At the r2SCAN level, Co4 Ga5 Mn1 (#123) shows a Bader partial charge averaged over Mn sites of 0.28 e, a Bader partial charge averaged over Co sites of -0.33 e and a Bader partial charge averaged over Ga sites of 0.21 e.
At the r2SCAN+U level, Cr2 O15 Ti6 (#2) shows a Bader partial charge averaged over Cr sites of 1.88 e, a Bader partial charge averaged over Ti sites of 2.41 e and a Bader partial charge averaged over O sites of -1.22 e.
At the r2SCAN+U+rVV10 level, Cl6 Cs1 K1 Mn2 (#15) shows a Bader partial charge averaged over Cs sites of 0.88 e, a Bader partial charge averaged over K sites of 0.86 e, a Bader partial charge averaged over Mn sites of 1.42 e and a Bader partial charge averaged over Cl sites of -0.76 e.
According to r2SCAN, Ag2 Au2 Ba1 Ca1 (#164) has a Bader partial charge averaged over Ba sites of 1.34 e, a Bader partial charge averaged over Ca sites of 1.42 e, a Bader partial charge averaged over Ag sites of -0.39 e and a Bader partial charge averaged over Au sites of -0.99 e.
At the r2SCAN+U level, Ca2NiPtO6 (C2/m) shows a Bader partial charge averaged over Ca sites of 1.62 e, a Bader partial charge averaged over Ni sites of 1.41 e, a Bader partial charge averaged over Pt sites of 1.90 e and a Bader partial charge averaged over O sites of -1.09 e.
According to r2SCAN+U, ZnMnO3 (Pnma) has a Bader partial charge averaged over Zn sites of 1.39 e, a Bader partial charge averaged over Mn sites of 2.03 e and a Bader partial charge averaged over O sites of -1.14 e.
According to r2SCAN, Co6 Ge1 Sc12 (#204) has a Bader partial charge averaged over Co sites of -1.89 e and a Bader partial charge averaged over Ge sites of -2.42 e.
According to r2SCAN, Ca1 La1 Rh4 (#216) has a Bader partial charge averaged over Ca sites of 1.33 e, a Bader partial charge averaged over La sites of 1.42 e and a Bader partial charge averaged over Rh sites of -0.69 e.
According to r2SCAN, Li4GeSiO6 (C2) has a Bader partial charge averaged over Li sites of 0.90 e, a Bader partial charge averaged over Ge sites of 2.51 e, a Bader partial charge averaged over Si sites of 3.31 e and a Bader partial charge averaged over O sites of -1.57 e.
At the r2SCAN level, Ga2 Mg8 Rh1 (#12) shows a Bader partial charge averaged over Mg sites of 1.42 e, a Bader partial charge averaged over Rh sites of -5.03 e and a Bader partial charge averaged over Ga sites of -3.19 e.
According to r2SCAN+rVV10, Au1 Se1 Tl1 (#74) has a Bader partial charge averaged over Tl sites of 0.57 e, a Bader partial charge averaged over Au sites of -0.14 e and a Bader partial charge averaged over Se sites of -0.43 e.
At the r2SCAN level, BaBi6O4(AsO4)4 (P-1) shows a Bader partial charge averaged over Ba sites of 1.64 e, a Bader partial charge averaged over Bi sites of 2.04 e, a Bader partial charge averaged over As sites of 2.80 e and a Bader partial charge averaged over O sites of -1.25 e.
According to r2SCAN, Cs3 Na1 O8 Tc2 (#12) has a Bader partial charge averaged over Cs sites of 0.88 e, a Bader partial charge averaged over Na sites of 0.91 e, a Bader partial charge averaged over Tc sites of 2.32 e and a Bader partial charge averaged over O sites of -1.02 e.
At the r2SCAN level, Sc2Ni17 (R-3m) shows a Bader partial charge averaged over Sc sites of 1.70 e and a Bader partial charge averaged over Ni sites of -0.20 e.
At the r2SCAN+rVV10 level, C12H9Cl4NO (P-1) shows a Bader partial charge averaged over C sites of 0.12 e, a Bader partial charge averaged over H sites of 0.22 e, a Bader partial charge averaged over O sites of -1.23 e, a Bader partial charge averaged over N sites of -1.22 e and a Bader partial charge averaged over Cl sites of -0.23 e.
According to r2SCAN, Co5 Fe6 W1 Y1 (#44) has a Bader partial charge averaged over Y sites of 1.71 e, a Bader partial charge averaged over W sites of 0.22 e, a Bader partial charge averaged over Fe sites of -0.09 e and a Bader partial charge averaged over Co sites of -0.27 e.
According to r2SCAN, Pu2C3-type dilanthanum tricarbide has a Bader partial charge averaged over La sites of 1.51 e and a Bader partial charge averaged over C sites of -1.01 e.
According to r2SCAN, Ag1 Ga6 Mg1 (#65) has a Bader partial charge averaged over Mg sites of 1.59 e, a Bader partial charge averaged over Ag sites of -0.42 e and a Bader partial charge averaged over Ga sites of -0.19 e.
At the r2SCAN level, Hf2 O9 Sr3 Ti1 (#164) shows a Bader partial charge averaged over Sr sites of 1.64 e, a Bader partial charge averaged over Hf sites of 2.67 e, a Bader partial charge averaged over Ti sites of 2.37 e and a Bader partial charge averaged over O sites of -1.40 e.
At the r2SCAN level, Au1 N2 Sb1 Ti4 (#187) shows a Bader partial charge averaged over Ti sites of 1.52 e, a Bader partial charge averaged over Au sites of -1.23 e, a Bader partial charge averaged over Sb sites of -0.96 e and a Bader partial charge averaged over N sites of -1.94 e.
According to r2SCAN+rVV10, Ca4 N1 S1 (#10) has a Bader partial charge averaged over Ca sites of 1.20 e, a Bader partial charge averaged over N sites of -2.09 e and a Bader partial charge averaged over S sites of -1.62 e.
At the r2SCAN level, H6 Sr2 V1 (#225) shows a Bader partial charge averaged over Sr sites of 1.49 e, a Bader partial charge averaged over V sites of 1.10 e and a Bader partial charge averaged over H sites of -0.68 e.
At the r2SCAN+rVV10 level, Mo1 S2 Se2 V1 (#187) shows a Bader partial charge averaged over V sites of 1.53 e, a Bader partial charge averaged over Mo sites of 1.04 e, a Bader partial charge averaged over Se sites of -0.50 e and a Bader partial charge averaged over S sites of -0.78 e.
At the r2SCAN+rVV10 level, C14H20O6 (#2) shows a Bader partial charge averaged over C sites of 0.37 e, a Bader partial charge averaged over H sites of 0.10 e and a Bader partial charge averaged over O sites of -1.20 e.
According to r2SCAN+rVV10, As1 Ca3 P2 (#189) has a Bader partial charge averaged over Ca sites of 1.42 e, a Bader partial charge averaged over As sites of -1.40 e and a Bader partial charge averaged over P sites of -1.43 e.
At the r2SCAN level, In5 Pt11 (#10) shows a Bader partial charge averaged over Pt sites of -0.48 e and a Bader partial charge averaged over In sites of 1.05 e.
At the r2SCAN+U level, Cs1 F9 Ti3 (#12) shows a Bader partial charge averaged over Cs sites of 0.94 e, a Bader partial charge averaged over Ti sites of 2.07 e and a Bader partial charge averaged over F sites of -0.79 e.
According to r2SCAN, MgCuAl2 (Cmcm) has a Bader partial charge averaged over Mg sites of 1.58 e, a Bader partial charge averaged over Cu sites of -2.94 e and a Bader partial charge averaged over Al sites of 0.68 e.
At the r2SCAN level, Cu14AuGe (Amm2) shows a Bader partial charge averaged over Cu sites of 0.04 e, a Bader partial charge averaged over Au sites of -0.62 e and a Bader partial charge averaged over Ge sites of 0.10 e.
At the r2SCAN level, La2Mg4RhIr (Amm2) shows a Bader partial charge averaged over La sites of 1.19 e, a Bader partial charge averaged over Mg sites of 1.06 e, a Bader partial charge averaged over Rh sites of -3.16 e and a Bader partial charge averaged over Ir sites of -3.47 e.
At the r2SCAN level, Ba2 Ca1 O6 Te1 (#225) shows a Bader partial charge averaged over Ba sites of 1.60 e, a Bader partial charge averaged over Ca sites of 1.58 e, a Bader partial charge averaged over Te sites of 3.42 e and a Bader partial charge averaged over O sites of -1.37 e.
According to r2SCAN+rVV10, C11H10Cu2I2N2S (P-1) has a Bader partial charge averaged over N sites of -1.32 e, a Bader partial charge averaged over H sites of 0.09 e, a Bader partial charge averaged over Cu sites of 0.49 e, a Bader partial charge averaged over C sites of 0.16 e, a Bader partial charge averaged over S sites of 0.04 e and a Bader partial charge averaged over I sites of -0.50 e.